Calculated properties

Hf$_2$Si$_4$Ta$_3$ [P2$_1$/c], neutral silicon-site vacancy ($\mathrm{V_{Si}}$) (next to 3 Hf, 1 Si and 5 Ta), calculated in a cell of 36 atoms / HSE / near-Fermi-level density of states (DOS, window half-width ≈ 0.4 eV): 0.229 states/eV per atom
LaInAl [Pnma] / r²SCAN / formation enthalpy: -0.57 eV atom⁻¹
GeO$_2$Sn [Pc] / rev-vdW-DF2 / formation enthalpy: -1.39 eV atom⁻¹
Co$_5$Mo [P$\bar{6}$2m], (10$\bar{1}$0) face, 7.5 Å thick film / MACE-MPA-0 (machine-learned potential) / surface energy per unit area: 2.85 J/m²